First-principles data

* a-HfO2 (6.7 OH/nm²), N atom (in C12H33HfN4; bonded to H, 2 C and Hf) of reacted Hf(NEtMe)4 (turned into C12H33HfN4 (with H from the slab, on O)), surface coverage 0.42 nm⁻²: r2SCAN+rVV10 (remark: one small patch, and a learned potential made the glass; other products may be lower) N-H bond distance 1.02 angstrom, length of the shortest nitrogen–carbon bond 1.47 angstrom, largest bonded N–C distance 1.48 angstrom, N-Hf bond distance 2.59 angstrom, Δz above the uppermost heavy atom of the adsorbate-free surface 0.4 angstrom
* diamond cubic Si in Fd-3m, C–Te defect pair (C(Si)–Te(Si)), charge +1, spin 1/2, about C3v symmetry, nucleus: Si with 4 Si at 2.35 to 2.36 Å, 3.35 Å from the atom with the most spin, mean of 3 alike: DFT-HSE06 (remark: sensitive to the k-mesh; the isotropic part lacks core polarization) A_iso(²⁹Si) -28.3 MHz, axial component b of the ²⁹Si hyperfine tensor (A∥ = a + 2b) -3.99 MHz
* OH-terminated 4H-SiC(0001) (one OH per surface Si atom), W atom (in F5W; bonded to 5 F, and to O of the surface) of the adsorbed product of the step O-H* + WF6 → O-WF5* + HF, surface coverage 1.02 nm⁻²: HSE06 ΔSCF on r2SCAN+rVV10 geometries (remark: its lab check passed, but had no case like this; an idealized termination; its calibration, in a metal, may not carry over; the product may have lower forms; less sure, as electrons probably drifted into a level that the hole pulls down; functionals disagree widely; less sure for a transition metal in a compound) W 4f7/2 core ionization energy (relative to the vacuum level of the surface with no adsorbate, calibrated using one experimental peak) 42.43 eV
* Y2Si2O7 glass, reaction Si-O + HF → Si-F + H-O of one molecule with one Si-O bond, in the reactant complex for cleavage of one typical Si–O bond (length 1.67 Å, Si–O–Si angle 123°, Si center bound to 4 O, departing O to 2 Si): r2SCAN+rVV10 (remark: a learned potential made the glass) Si–O distance for the scissile bond (attacked to departing atom) 1.67 angstrom, distance between the attacked Si and the F of the molecule 4.39 angstrom, F(molecule)–H(transferred) distance 1.02 angstrom, d(O_leaving–H_transferred) 3.69 angstrom
* bare Al(111) substrate, ordered monolayer of the phosphonic acid C12H24F3O3P (R-PO(OH)2 → RPO3H* + ½ H2, R = 12,12,12-trifluorododecyl): rev-vdW-DF2 (remark: this kind of calculation missed its lab check) molecular areal density of lowest energy per molecule (candidates 3.63, 4.15 and 4.84) 3.63 molecules/nm²
* amorphous InGaZnO4 of low density (5.53 g/cm³), In atom (with a share of the trapped electrons; neighbours O at 2.11, 2.17, 2.21 and 2.54 Å; nearest metal Zn at 2.73 Å; 1.75 Å from the defect) at an O vacancy with one H 3.2 Å away (charge -1; as H on metal; the missing O was bonded to 3 In and 1 Ga; the metals nearest to the vacant site are Zn at 1.4 Å, In at 1.8 Å, In at 2.3 Å, Ga at 3.0 Å and Ga at 3.5 Å): LAK ΔSCF on r2SCAN geometries (remark: not checked against measurements; a learned potential made the glass; metals trap two of the electrons, and in HSE06 such forms are almost never as stable as charge +1; includes a lasting rearrangement of the glass; without the cell's charged background, about 0.2 eV higher per unit of positive charge) In 3d core-level shift (CLS) from the mean In binding energy in the pristine film -0.20 eV
* P at the coincidence-site interface formed by Cu(111) and wurtzite-type AlN(000-1) with N termination, 1 solute per 0.72 nm², 13:9 surface unit cell match, twist angle 13.9°, AlN strain -2.2% and -2.2%: RPBE (remark: the same calculation in r2SCAN missed its lab check; an idealized interface, with no sites tried inside the AlN; the cell's two interfaces act on each other across the thin layer; the fracture surfaces are metastable; the conductor would break within itself first; includes a transfer of charge that parted faces wouldn't have) Rice-Wang embrittlement energy per solute atom, signed negative for embrittlers and positive for cohesion enhancers, solute ending up on the AlN fracture surface -2.95 eV
* reaction Mo(CH2CHCH2)Cp(CO)2* → Mo(cyclo[CCHCHCHCH])(CH2CHCH2)(CO)2* + H* on Mo(321) precovered with 6.6 CO per nm², slab cell with a surface area of 1.67 nm²: r2SCAN+rVV10//rev-vdW-DF2 (remark: the same calculation in rev-vdW-DF2 missed its lab check on clean surfaces' barriers; the barrier may be far too high, as the path may not begin at the reactant's lowest pose; the barrier may be too low, as DFT didn't follow the whole path; any barrier to entering the layer is left out) ETS − E(gas-phase reactant) -2.29 eV